{"formula": "rutile GeO2", "sg": "P42/mnm", "case": "Ru on Ge's site, charge +1, spin 3/2, about D2h symmetry, nucleus: Ru with 6 O at 1.91 to 1.94 Å, part of the defect and with the most spin", "xc": "HSE06", "spin density integrated over the atom's Voronoi cell [electrons]": 2.100, "site-projected net spin of s character (PAW sphere) [electrons]": 0.010, "N_p↑ − N_p↓ in the atom's PAW sphere [electrons]": 0.007, "integrated d spin density inside the atomic PAW sphere [electrons]": 2.075}
{"formula": "hydroxylated m-HfO₂(1̄11) surface with terminal OH, bridging OH and H₂O coverages of 2.3, 2.3 and 2.3 nm⁻²", "case": "surface Hf atom (bonded to 7 O, and to F of the adsorbate; 2.4 Å below the adsorbate-free surface's top heavy atom) beside reacted XeF2 (split into Xe (with no bond to the surface) and 2 × F (on Hf)), adsorbed at an areal density of 0.76/nm²", "xc": "HSE06 ΔSCF on r²SCAN+rVV10 geometries", "remark": "its lab check passed, but had no case like this; other products may be lower; less sure for a transition metal in a compound", "Hf 4f7/2 relative binding energy (substrate line set to zero) [eV]": 0.56}